Computed values

- VIr31 [Pm-3m], treated as non-magnetic: DFT-r2SCAN E_form -0.1 eV/atom
- NdBO3 [Pnma]: DD-r2SCANH (remark: 4f levels left out) E_g^dir − E_g (DD-r2SCANH) 0.00 eV
- PuNbO4 [C2/c]: DFT-r2SCAN (remark: without LO-TO splitting) ω_max(Γ) 747 1/cm
- Co3Os4 [R-3m], (01-15) surface: DFT-r2SCAN surface energy γ 2.6 J/m2
- BaAu2S2 [I41/amd]: r2SCAN+rVV10 E_form -1.1 eV/atom
- Cu3FeSe4(100) surface [P-43m]: DFT-r2SCAN E_vac − E_F 5.0 eV
- BaNi4Sn12 [Im-3]: DFT-r2SCAN total magnetic moment per atom 0.0 μ_B/atom
- Ba4CaCu2Cr4F28 [C2]: r2SCAN+U atomic volume 14 Å^3/atom
- KCdAs [P63/mmc], neutral Cd vacancy defect, under cadmium-rich conditions: DFT-r2SCAN defect formation energy 2.0 eV
- WFeP [Pnma]: DFT-r2SCAN shear modulus 136 GPa, tensile modulus 356 GPa
- Sn8WO12(SO4)7 [C2]: r2SCANh computed band gap with SOC 4.68 eV, ρ 4.40 g/cm^3, energy relative to competing phases 44 meV atom⁻¹
- CdSbP(100) surface [Pna21]: r2SCAN+rVV10 surface energy γ 0.5 J/m2
- Zn3WN4 [Pmn21], neutral N vacancy: DFT-r2SCAN vacancy-induced Δμ_tot 1 μ_B
- Pd8In2Te [P4/mmm], neutral In vacancy defect, under indium-rich conditions: DFT-r2SCAN defect formation energy 3.3 eV
- LiAg3Mn2O6 [C2/m]: r2SCAN+U shear modulus 46 GPa, tensile modulus 124 GPa
- ZrFe6Ga6 [Immm]: DFT-r2SCAN bulk elastic modulus 135 GPa
- FeCo5Ga4 [R-3m], elements: metals: DFT-r2SCAN minimum site-exchange energy of two unlike atoms 0.29 eV
- HfZrO [P21/c]: DFT-r2SCAN shear modulus 105 GPa, tensile modulus 263 GPa
- Sr5Pt2Zn5 [Cmcm]: DFT-r2SCAN E_form -0.5 eV/atom
- Y2Sc3Pd4Si6 [Immm]: DFT-r2SCAN ρ 5.70 g/cm^3, energy relative to competing phases 40 meV atom⁻¹, cohesive energy (E_coh) 5.28 eV/atom, DOS at E_F 0.29 per eV per atom
- Ru4Al3B2(100) surface [P4/mmm]: RPBE (remark: on (100), O next to Al, H to Ru) E_a(H2O(g) dissociative adsorption, RPBE) 0.37 eV, dissociation barrier of adsorbed H2O (RPBE) 0.78 eV, E_TS for H2O dissociation in RPBE 0.37 eV
- TiCoPt2 [P4/mmm]: DFT-r2SCAN elongation of the equilibrium crystal habit 1, particle flatness (Wulff model) 1.02, weighted surface energy γ̄ (Wulff shape) 2.28 J/m2, ΔE_f (5 nm particle) -0.505 eV/atom, sphericity Ψ of the equilibrium particle shape 0.93
- CaYPd8B2 [P6/mmm]: DFT-r2SCAN E_form -0.6 eV/atom
- FeGaTeO6 [P-31c]: r2SCANh largest site-resolved magnetic moment 4.10 μ_B, magnetisation μ_0M 0.00 T, energetic preference for ferromagnetism over the lowest-lying alternative ordering -21 meV per magnetic atom
- Ba2O [P4/nmm]: DFT-r2SCAN bulk elastic modulus 19 GPa
- CaGaN [P4/nmm]: r2SCAN+rVV10 ρ 4.37 g/cm^3, energy relative to competing phases -9 meV atom⁻¹, cohesive energy (E_coh) 4.25 eV/atom, DOS at E_F 0.14 per eV per atom [experiment: CaGaN (phase not stated): density 4.268 g/cm³ (tetragonal, X-ray density)]
- Ce2Ni2Rh4B [I4/mmm]: DFT-r2SCAN bulk elastic modulus 180 GPa
- Ca2In3Sn3 [Pmmm]: DFT-r2SCAN bulk elastic modulus 46 GPa
- ScGaO3 [P63cm], (21-30) surface: DFT-r2SCAN surface energy γ 1.3 J/m2
- Sr4Bi2O(101) surface [I4mm]: r2SCAN+rVV10 surface energy γ 0.8 J/m2
- Sr2PdO3 [Immm]: G₀W₀@r2SCAN (with r2SCAN's spin-orbit coupling added) computed lowest direct G₀W₀ quasiparticle gap including SOC 2.56 eV, lowest direct bandgap relative to the fundamental bandgap (one-shot GW with spin-orbit interaction) 0.40 eV
- MgBeO2 [Pna21]: DFT-r2SCAN E_form -2.9 eV/atom